DFT results

Pt2Ni2Cu5Al(1 0 0) slab (space group C2, no. 5), t_film = 6.3 Å
functional: r²SCAN+rVV10
calculated energy gap: 0.00 eV

BeCd3Zn2Te6 (space group P1, no. 1)
functional: vdW-DF3-opt2
calculated widest band gap in the vicinity of the Fermi level: 0.933 eV
calculated energy gap between occupied and unoccupied states: 0.933 eV